Calculated properties

methylated amorphous SiO2 with 2.8 Si-CH3/nm² and 1.4 OH/nm² (model of SiOCH), reaction O-H* + EtI → O-C2H5* + HI (EtI = iodoethane), lateral cell area: 1.45 nm²
functional: r²SCAN+rVV10
remark: this method missed its lab check on barriers; one patch of a glass that a learned potential made; the slab may have a lower form
activation energy from the adsorbed state: 2.09 eV
saddle-point energy relative to the isolated reactants: 1.55 eV

clean 2×1-reconstructed Si(001), reaction SbH3(g) → SbH2* + H* (dissociative adsorption) at facing atoms of two dimer rows (bare Si and bare Si), periodic cell with a 2.36 nm² cross section
functional: r²SCAN+rVV10
remark: this method missed its lab check on barriers; a state with two lone dangling bonds may have a lower, spin-polarized form; no saddle was found
activation barrier (from the start of the path): 0.00 eV